Calculated properties

low-density amorphous InGaZnO4 (5.24 g/cm³), O atom (bonded to 1 In, 1 Ga and 1 Zn at 1.81 to 2.09 Å), sample 7, generated by quenching, no defect introduced by r²SCAN (remark: such values missed their lab check; a learned potential made the glass) → C_Q (e²qQ/h) of ¹⁷O 5.14 MHz, asymmetry parameter η of the electric field gradient tensor 0.27